Computed values

the Ti₀.₆B₀.₄O₁.₃₁N₀.₃₃/GaN interface was studied in r2SCAN with hybrid band edges (remark: a learned potential made the glass; this method failed a lab check: barrier for electrons), where its electron barrier equals 0.915 eV.
P4/nmm NdSF(001) on P-4m2 HgCdTe2(001) [zincblende (100)] was studied in r2SCAN+rVV10 with HSE06 band edges (remark: 4f levels left out), where its valence offset (film less substrate) equals -1.71 eV and its conduction offset (film less substrate) equals -0.09 eV.
Within r2SCAN+rVV10, a P6₃/mmc PtSb(10-10)/P6₃/mmc PtSn(10-10) stack is found to have a work of separation of 2.17 J/m², a shortest distance across of 2.73 Å and a contact potential of 0.08 eV.
Within r2SCAN+rVV10 with HSE06 band edges, Im-3m Nb(100) deposited on Pbca HfO₂(010) (remark: this method failed a lab check: a barrier's change between two metals on one substrate) is found to have an electron barrier of 1.20 eV and a hole barrier of 4.81 eV.
Nb₄N₅/GaAs(100) was studied in r2SCAN with HSE06 band edges (remark: this method failed its lab check), where its electron barrier equals 0.56 eV and its hole barrier equals 0.67 eV.
Pnma ThS2(001) on R-3m Sb2Te2Se(0001) was studied in r2SCAN+rVV10, where its work of separation equals 0.48 J/m², its shortest distance across equals 3.34 Å and its interface dipole equals 0.49 eV.
Within r2SCAN+rVV10 with HSE06 band edges, a film of P6₃mc CdS(10-10) on R-3 CrGeTe₃(0001) is found to have a valence offset (film less substrate) of -0.84 eV.
Within r2SCAN+rVV10 with HSE06 band edges, 1L SnS₂ supported on W(110) (remark: the sheet didn't stay whole; this method failed a lab check: a barrier's change between two contacts, against spectra) is found to have an electron barrier of 0.878 eV and a hole barrier of 1.586 eV.
Within r2SCAN+rVV10 with dielectric-dependent hybrid r2SCAN band edges, F-43m AlSb(110) on F-43m CdSe(110), fit 2 (remark: this method missed its lab check) is found to have a valence offset (film less substrate) of 1.30 eV and a conduction offset (film less substrate) of 1.23 eV.
P6₃/mmc Ti₃Al(20-21) deposited on P-4m2 Si₃Ge(110) [diamond structure (100)] was studied in r2SCAN+rVV10 with HSE06 band edges (remark: this method failed a lab check: a barrier's change between two metals on one substrate), where its electron barrier equals 0.37 eV and its hole barrier equals 0.46 eV.
Au(111)/B-type pentoxide-type Ta₂O₅(100) was studied in r2SCAN+rVV10 with HSE06 band edges, where its electron barrier equals 0.84 eV. In experiments on Au on Ta2O5, the Schottky barrier for electrons is 1.6 eV (film, top electrode).
amorphous SiO2/largely crystalline HfO2 with an oxide layer of 75% Gd and 25% Sr was studied in DFT (r2SCAN) (remark: a learned potential made the glass), where its threshold shift equals -0.618 V, its added thickness equals 2.610 Å and its energy per cation from its crystalline oxide equals -0.407 eV.
a P6₃/mmc Ti₃Al(0001)/Fm-3m SrTe(100) stack was studied in r2SCAN+rVV10 (remark: this method failed a lab check: work of separation), where its work of separation equals 1.32 J/m².
Fm-3m ZrO2(111) on P63/mmc Co(0001) was studied in r2SCAN+rVV10 (remark: it rests on a soft mode; this method missed its lab check), where its static permittivity of the film along the normal equals 37.4.
Within DFT (r2SCAN), a crystalline NbW/Al₂O₃ stack, interfacial oxygen 2 nm⁻² (remark: a learned potential made the glass; this method failed its lab check) is found to have an effective work function of 4.206 eV.
P41212 Ti5Si4(100) on P63mc CdBr2(0001) [4H polytype] was studied in r2SCAN+rVV10 (remark: this method failed a lab check: work of separation), where its work of separation equals 1.01 J/m².